DFT results

At the transition-state theory on optB88-vdW//r²SCAN+rVV10 level, the reaction [C4H9S]* + Si2Cl6 → Cl* + [C4H9S]Si(SiCl3)Cl2 at a full inhibitor layer of butanethiol (bound by BuSH → C4H9S* + ½ H2; 5.6 per nm²) on bare TiN(100) slab (1.78 nm² cell, gas at 10 Pa) (remark: not checked against measurements; from a constrained structure, not a true saddle; the reference layer relaxed to a lower form; the top may be a constrained point on the way into the layer; with estimated vibrations) shows an Ea(from adsorbed state, 400 °C) in the Arrhenius rate law of 3.42 eV, a log10 k_fwd (k_fwd in s⁻¹, adsorbed reactant) at 400 °C of -13.8 and a log10 of the probability of reaction per gas-surface collision at 400 °C of -27.7.
At the transition-state theory on rev-vdW-DF2//r²SCAN+rVV10 level, the reaction MoCl5 → MoCl4* + Cl* at a full inhibitor layer of pinacolborane (bound by HBpin → BC6H12O2* + ½ H2; 2.7 per nm²), less one molecule per cell, on clean tungsten (110) surface (1.48 nm² cell, gas at 10 Pa) (remark: not checked against measurements; from a constrained structure, not a true saddle; with estimated vibrations) shows an Ea(from adsorbed state, 400 °C) in the Arrhenius rate law of 0.58 eV, a log10 k_fwd (k_fwd in s⁻¹, adsorbed reactant) at 400 °C of 8.9 and a log10 of the probability of reaction per gas-surface collision at 400 °C of 0.0.
At the transition-state theory on rev-vdW-DF2//r²SCAN+rVV10 level, the reaction Mo(NtBu)2(NMe2)* + H2 → MoH(NtBu)2* + HNMe2 on amorphous MoO3 with 4.1 OH per nm² (a model of molybdenum's native oxide), carrying the product of O-H* + Mo(NtBu)2(NMe2)2 → O-Mo(NtBu)2(NMe2)* + HNMe2 (1.46 nm² cell, gas at 10 Pa) (remark: not checked against measurements; from a constrained structure, not a true saddle; one patch of a glass that a learned potential made; with estimated vibrations) shows an Ea(from adsorbed state, 250 °C) in the Arrhenius rate law of 1.06 eV, a log10 k_fwd (k_fwd in s⁻¹, adsorbed reactant) at 250 °C of 1.7 and a log10 of the probability of reaction per gas-surface collision at 250 °C of -11.2.
At the transition-state theory on r²SCAN+rVV10 level, the reaction Ru(PhEt)(Et-chd) → Ru(PhEt)* + Et-chd (Ru(PhEt)(Et-chd) = (1-ethyl-1,4-cyclohexadiene)(ethylbenzene)ruthenium) on clean a-HfO2 surface (1.19 nm² cell, gas at 10 Pa) (remark: this method missed its lab check on sticking probabilities; a lower path may exist; crowded by its periodic images; one patch of a glass that a learned potential made) shows an Ea(from adsorbed state, 250 °C) in the Arrhenius rate law of 1.57 eV, a log10 A (s⁻¹), reaction from the adsorbed state, 250 °C of 15.1, a log10 k_fwd (k_fwd in s⁻¹, adsorbed reactant) at 250 °C of 0.0, a log10 kr (reverse reaction, kr in s⁻¹) at 250 °C of 1.1 and a log10 of the probability of reaction per gas-surface collision at 250 °C of -2.9.
At the transition-state theory on HSE06-D3(BJ)//r²SCAN+rVV10 level, the reaction O-H* + Hf(MeCp)2Me(OMe) → O-Hf(MeCp)2Me* + MeOH (Hf(MeCp)2Me(OMe) = methoxo(methyl)bis(methylcyclopentadienyl)hafnium) on (101) surface of α-cristobalite SiO2 with 4.9 single Si-OH groups per nm² (1.63 nm² cell, gas at 10 Pa) (remark: r2SCAN+rVV10 missed its lab check on sticking probabilities) shows an Ea(from adsorbed state, 250 °C) in the Arrhenius rate law of 0.34 eV, a log10 k_fwd (k_fwd in s⁻¹, adsorbed reactant) at 250 °C of 7.6, a log10 kr (reverse reaction, kr in s⁻¹) at 250 °C of 3.4 and a log10 of the probability of reaction per gas-surface collision at 250 °C of -1.2.
According to transition-state theory on optB88-vdW//r²SCAN+rVV10, the reaction Ru(tmm)(CO)3 → C7H5O3Ru* + H* (by C-H scission; Ru(tmm)(CO)3 = tricarbonyl(trimethylenemethane)ruthenium) on bare Ta(110) (1.23 nm² cell, gas at 10 Pa) (remark: r2SCAN+rVV10 missed its lab check on sticking probabilities; the adsorbed molecule has a nearly broken bond) has an Ea(from adsorbed state, 250 °C) in the Arrhenius rate law of 0.50 eV and a log10 k_fwd (k_fwd in s⁻¹, adsorbed reactant) at 250 °C of 8.4.
According to transition-state theory on r²SCAN+rVV10, the reaction Hf(NMe2)4 → C8H23HfN4* + H* (by C-H scission; Hf(NMe2)4 = tetrakis(dimethylamido)hafnium) at a full inhibitor layer of 1,3-diisopropylimidazol-2-ylidene (bound by IiPr → IiPr*; 1.3 per nm²), less one molecule per cell, on clean copper (111) surface (1.48 nm² cell, gas at 10 Pa) (remark: not checked against measurements; an unconfirmed saddle; with estimated vibrations) has an Ea(from adsorbed state, 250 °C) in the Arrhenius rate law of 0.84 eV, a log10 A (s⁻¹), reaction from the adsorbed state, 250 °C of 13.1, a log10 k_fwd (k_fwd in s⁻¹, adsorbed reactant) at 250 °C of 5.0 and a log10 of the probability of reaction per gas-surface collision at 250 °C of -2.5.
At the transition-state theory on HSE06-D3(BJ)//r²SCAN+rVV10 level, the reaction Si-H* + NiCp2 → Si-Ni(C5H5)* + CpH (NiCp2 = bis(cyclopentadienyl)nickel) on H-passivated Si(100)-2×1 with each dimer atom bonded to one H (1.18 nm² cell, gas at 10 Pa) (remark: r2SCAN+rVV10 missed its lab check on sticking probabilities; a spin crossing wasn't calculated; its electronic state is in doubt) shows an Ea(from adsorbed state, 250 °C) in the Arrhenius rate law of 1.20 eV, a log10 k_fwd (k_fwd in s⁻¹, adsorbed reactant) at 250 °C of -0.3, a log10 kr (reverse reaction, kr in s⁻¹) at 250 °C of 10.7 and a log10 of the probability of reaction per gas-surface collision at 250 °C of -11.6.
At the transition-state theory on rev-vdW-DF2//r²SCAN+rVV10 level, the reaction Ge-H* + RuO4 → Ge-(RuO4·H)* on H-passivated Ge(100)-2×1 with each dimer atom bonded to one H (1.28 nm² cell, gas at 10 Pa) (remark: this method missed its lab check on sticking probabilities; a lower path may exist; an electron probably moves on adsorption; the path was followed in a higher electronic state) shows an Ea(from adsorbed state, 250 °C) in the Arrhenius rate law of 0.10 eV and a log10 k_fwd (k_fwd in s⁻¹, adsorbed reactant) at 250 °C of 11.6.
According to transition-state theory on rev-vdW-DF2//r²SCAN+rVV10, the reaction O-H* + Ru(tmm)(CO)3 → O-Ru(CO)3(tmm·H)* (Ru(tmm)(CO)3 = tricarbonyl(trimethylenemethane)ruthenium) at a full inhibitor layer of 3-hexyne (bound by hexyne + H* → C6H11*; 2.8 per nm²) on wurtzite CoO(0001) with 5.7 bridging OH per nm² (a model of cobalt's native oxide) (1.40 nm² cell, gas at 10 Pa) (remark: not checked against measurements; from a constrained structure, not a true saddle; this method nearly closes the oxide's gap; with estimated vibrations) has an Ea(from adsorbed state, 250 °C) in the Arrhenius rate law of 3.69 eV, a log10 k_fwd (k_fwd in s⁻¹, adsorbed reactant) at 250 °C of -22.7 and a log10 of the probability of reaction per gas-surface collision at 250 °C of -38.3.
At the transition-state theory on optB88-vdW//r²SCAN+rVV10 level, the reaction [C8H17O3P]H* + HfCp(NMe2)3 → [C8H17O3P]Hf(C5H5)(NMe2)2* + HNMe2 (HfCp(NMe2)3 = (cyclopentadienyl)tris(dimethylamido)hafnium) at a full inhibitor layer of octylphosphonic acid (bound by OctPO3H2 → PC8H18O3* + ½ H2; 5.7 per nm²), less one molecule per cell, on bare Ru(0001) (1.57 nm² cell, gas at 10 Pa) (remark: not checked against measurements; from a constrained structure, not a true saddle; the reference layer relaxed to a lower form; with estimated vibrations) shows an Ea(from adsorbed state, 250 °C) in the Arrhenius rate law of 6.98 eV, a log10 k_fwd (k_fwd in s⁻¹, adsorbed reactant) at 250 °C of -58.9 and a log10 of the probability of reaction per gas-surface collision at 250 °C of -69.4.
According to transition-state theory on optB88-vdW//r²SCAN+rVV10, the reaction Ru(dmbd)(CO)3 → Ru(dmbd)(CO)2* + CO (Ru(dmbd)(CO)3 = tricarbonyl(2,3-dimethylbutadiene)ruthenium) on clean a-Al2O3 surface (1.11 nm² cell, gas at 10 Pa) (remark: r2SCAN+rVV10 missed its lab check on sticking probabilities; one patch of a glass that a learned potential made) has an Ea(from adsorbed state, 250 °C) in the Arrhenius rate law of 1.11 eV, a log10 k_fwd (k_fwd in s⁻¹, adsorbed reactant) at 250 °C of 2.9, a log10 kr (reverse reaction, kr in s⁻¹) at 250 °C of 10.8 and a log10 of the probability of reaction per gas-surface collision at 250 °C of -4.8.
According to transition-state theory on ωB97M-V//r²SCAN+rVV10, the reaction C2H2N3* + H2O → triazole + OH* at a full inhibitor layer of 1,2,4-triazole (bound by triazole + NH2* → C2H2N3* + NH3; 3.4 per nm²) on NH2/NH-terminated amorphous Si3N4 (4.3 NH2/nm², 4.3 NH/nm²) (1.16 nm² cell, gas at 10 Pa) (remark: r2SCAN+rVV10 missed its lab check on layers' densities and losses; a higher saddle may lie on the way; a lower path may exist; its edge-sharing tetrahedra may be unusually reactive; one patch of a glass that a learned potential made; the slab has a lower form) has an Ea(from adsorbed state, 250 °C) in the Arrhenius rate law of 2.37 eV, a log10 k_fwd (k_fwd in s⁻¹, adsorbed reactant) at 250 °C of -10.8, a log10 kr (reverse reaction, kr in s⁻¹) at 250 °C of -16.2 and a log10 of the probability of reaction per gas-surface collision at 250 °C of -20.8.
At the transition-state theory on r²SCAN+rVV10 level, the reaction HfCp2Me2 → HfC6H8* + C5H5* + CH3* (in which further bonds part too; HfCp2Me2 = bis(cyclopentadienyl)dimethylhafnium) on clean molybdenum (110) surface (1.12 nm² cell, gas at 10 Pa) (remark: this method missed its lab check on sticking probabilities; a higher saddle may lie on the way; other bonds change too; the adsorbed molecule has a nearly broken bond; the saddle covers only part of the step; with estimated vibrations) shows an Ea(from adsorbed state, 250 °C) in the Arrhenius rate law of 0.06 eV, a log10 A (s⁻¹), reaction from the adsorbed state, 250 °C of 12.7 and a log10 k_fwd (k_fwd in s⁻¹, adsorbed reactant) at 250 °C of 12.2.
At the transition-state theory on r²SCAN+rVV10 level, the reaction [C4H9S]* + MoCl5 → Cl* + [C4H9S]MoCl4 at a full inhibitor layer of butanethiol (bound by BuSH + OH* → C4H9S* + H2O; 3.1 per nm²), less one molecule per cell, on a-Ta2O5 with an OH site density of 4.7 sites/nm² (1.27 nm² cell, gas at 10 Pa) (remark: not checked against measurements; one patch of a glass that a learned potential made; the slab has a lower form; with estimated vibrations) shows an Ea(from adsorbed state, 400 °C) in the Arrhenius rate law of 0.13 eV, a log10 k_fwd (k_fwd in s⁻¹, adsorbed reactant) at 400 °C of 12.2 and a log10 kr (reverse reaction, kr in s⁻¹) at 400 °C of 12.2.
At the transition-state theory on optB88-vdW//r²SCAN+rVV10 level, the reaction butanal → butanal* (bound by its C and its O, with one of the surface's OH pulled off it and onto the C) on Cu2O(100) with 5.6 bridging OH per nm² (a model of copper's native oxide) (1.43 nm² cell, gas at 10 Pa) (remark: r2SCAN+rVV10 missed its lab check on sticking probabilities) shows an Ea(from adsorbed state, 250 °C) in the Arrhenius rate law of 0.87 eV, a log10 k_fwd (k_fwd in s⁻¹, adsorbed reactant) at 250 °C of 3.4, a log10 kr (reverse reaction, kr in s⁻¹) at 250 °C of 5.1 and a log10(forward TOF / s⁻¹) at 250 °C, without the back reaction of -2.7.